Calculated properties

We ran HSE06-D3(BJ)//r2SCAN+rVV10 on the reaction O-Co(EtCp)* + H2O → O-Co(OH)* + EtCpH (co-reactant's ligand exchange; following O-H* + Co(EtCp)2 → O-Co(EtCp)* + EtCpH; the grafted Co is bonded to one O and one OH of the surface) on α-cristobalite SiO₂(101) with 4.9 Q3 silanols (single Si-OH) per nm² (1.63 nm² cell) (remark: not checked against measurements) and found that its reaction energy (from the separated reactants to the separated products) is 0.73 eV, its reaction energy (from the separated reactants to the adsorbed products, before desorption) is -0.26 eV and its desorption energy of the gaseous product is 1.00 eV. When HCHO* → HCO* + H* on the Si/Ti-terminated C54-TiSi₂(131) surface (lattice parameters a < b < c) is calculated with optB88-vdW//rev-vdW-DF2 (remark: not checked against measurements), the reaction energy (each species adsorbed separately) is 0.19 eV. We ran optB88-vdW//rev-vdW-DF2 on the decomposition of chemisorbed or physisorbed AlH(CH₃)F to surface-bound Al(CH₃)F and H on Al/Ru-terminated RuAl(110) (remark: this method puts whole depositions too far uphill) and found that its reaction energy (each species adsorbed separately) is 0.19 eV. When the reaction Ta((CH3)3CN)* → Ta* + (CH3)3CN* on Al-terminated Al3Ta(110) precovered with 17.2 Al per nm² (1.4 nm² cell) is calculated with RPBE//rev-vdW-DF2 (remark: this method puts whole depositions too far uphill; the surface itself rearranges; the layer rearranges into a higher form than its reference, and a lower one may exist; an adsorbed state may be short-lived), the reaction energy (each species adsorbed separately) is 0.31 eV.